Calculated properties

gaseous Zr(SiH3)(OMe)3, name: trimethoxo(silyl)zirconium
functional: PBE0-D3(BJ)//ωB97X-D3(BJ)
remark: not checked against measurements
vertical ionization energy: 8.27 eV
adiabatic ionization energy: 7.58 eV
adiabatic electron affinity: 0.12 eV
anion vertical detachment energy: 1.05 eV

gaseous ZnHPh, name: hydrido(phenyl)zinc
functional: B2GP-PLYP-D3(BJ)//ωB97X-D3(BJ)
remark: not checked against measurements
vertical ionization energy: 9.08 eV
adiabatic ionization energy: 8.80 eV

gaseous Zr(NH2)3, name: triamidozirconium
functional: ωB97M-V//ωB97X-D3(BJ)
remark: not checked against measurements
vertical ionization energy: 5.79 eV
adiabatic ionization energy: 5.72 eV
adiabatic electron affinity: 0.08 eV
anion vertical detachment energy: 0.26 eV

gaseous Rh(CO)(NO), name: carbonyl(nitrosyl)rhodium
functional: PBE0-D3(BJ)//ωB97X-D3(BJ)
remark: not checked against measurements
vertical ionization energy: 8.59 eV
vertical electron affinity: 0.82 eV
anion vertical detachment energy: 1.68 eV

gaseous AlH2Ph, name: dihydrido(phenyl)aluminium
functional: r²SCAN-D4//ωB97X-D3(BJ)
remark: not checked against measurements
vertical ionization energy: 9.13 eV
adiabatic ionization energy: 8.72 eV
vertical electron affinity: 0.49 eV
adiabatic electron affinity: 0.65 eV
anion vertical detachment energy: 1.23 eV

gaseous MoEtCl4, name: tetrachloro(ethyl)molybdenum
functional: B2GP-PLYP-D3(BJ)//ωB97X-D3(BJ)
remark: not checked against measurements
vertical ionization energy: 8.39 eV
adiabatic ionization energy (the cation is rearranged): 7.93 eV
vertical electron affinity: 3.02 eV
adiabatic electron affinity: 3.49 eV
anion vertical detachment energy: 3.65 eV

gaseous Ni(CO)2(OH2), name: aquadicarbonylnickel
functional: ωB97M-V//ωB97X-D3(BJ)
remark: not checked against measurements; unsure, as CCSD(T) disagrees; the double hybrid and the other functionals disagree
vertical ionization energy: 7.18 eV
adiabatic ionization energy: 6.47 eV

gaseous Ge(OH)(hfac), name: (hexafluoroacetylacetonato)(hydroxo)germanium
functional: r²SCAN-D4//ωB97X-D3(BJ)
remark: not checked against measurements
vertical ionization energy: 9.54 eV
adiabatic ionization energy: 8.92 eV
vertical electron affinity: 1.51 eV
adiabatic electron affinity: 2.27 eV
anion vertical detachment energy: 2.79 eV